Q: What does rev-vdW-DF2 give for the surface reaction Ti(NH<sub>2</sub>)(HF)F<sub>2</sub>_ads → Ti(NH<sub>2</sub>)F<sub>2</sub>_ads + HF_ads at the N/Ti-terminated (100) surface of TiN (remark: freeing the products takes more than this barrier; a reactant or product has no intact minimum)?
A: The Ti-F separation at the saddle point for the dissociating bond is 3.26 angstrom, the transition-state imaginary-mode wavenumber with immobile slab atoms, sign dropped is 35 1/cm, the net adsorbate charge at the transition state from Bader analysis is -0.37 e and the zero-point energy correction to the forward activation energy is 0.01 eV.